Simulation summary

Formula & Symmetry & Case & Functional & Remark & ΔE$_{sub}$ [eV] \\
\hline
tetragonal perovskite strontium hafnate & - & Rh replacing Sr, 1 out of 6 & HSE06 & doubtful: it includes the strain energy of another functional's geometry & 8.11 \\
Mn$_{2}$CoGe & #216 & Al replacing Ge, 1 out of 8 & PBEsol & doubtful & -0.41 \\
HfTi$_{4}$NbN$_{6}$ & #99 & Pb replacing Hf, 1 out of 4 & N12 & doubtful: it includes the strain energy of another functional's geometry & 7.60 \\
Nb$_{3}$Te$_{4}$ & #176 & Mn replacing Nb, 1 out of 18 & SevenNet-0 (machine-learned potential) & - & 0.99 \\
RaIn$_{2}$P$_{2}$ & #194 & Pb replacing In, 1 out of 12 & PBEsol & doubtful & 0.99 \\
ordered Sc$_{0.625}$Al$_{0.375}$N & #81 & C replacing N (next to 2 Al and 2 Sc), 1 out of 16 & HSE06 & - & 4.27 \\
AuAg8In3 & P3m1 & Cd substituting for Ag (site 7 of 8), 1 in 32 & SevenNet-0 (machine-learned potential) & - & -0.18 \\
Ca2MgCu2 & P-3m1 & Pb substituting for Mg, 1 in 6 & PET-OMat-S (machine-learned potential) & - & 0.18 \\